Calculated properties

Task: estimate the r2SCAN result for a Rh_Ti center in cubic titanium disulfide (Fd-3m, No. 227) (1-in-16 replacement).
Answer: unit-cell edge length a 9.783 Å, average distance from the dopant site to its 6 nearest neighbors 2.414 Å and per-atom volume change ΔV/V0 -0.831 %

Q: What does HSE06 give for an I_Cl center in gold(I) chloride (I41/amd, No. 141) (doped with 25% iodine)?
A: The unit-cell edge length a is 7.331 Å, the c-axis length is 9.375 Å, the average distance from the dopant site to its 2 nearest neighbors is 2.544 Å and the per-atom volume change ΔV/V0 is 10.11 %.

Q: What does r2SCAN give for NbMoN (P4/nmm, No. 129)?
A: The unit-cell edge length a is 3.091 Å and the c-axis length is 7.797 Å.
As measured, it has a = 3.095, c = 7.799 Å.

Task: estimate the HSE06 result for wurtzite-derived Mg2SbN3 (Cmc21, No. 36).
Answer: unit-cell edge length a 10.25 Å, lattice parameter b 5.890 Å, c-axis length 5.337 Å, density 4.379 g/cm3, mean nearest-neighbor separation 1.999 Å and shortest interatomic distance 1.942 Å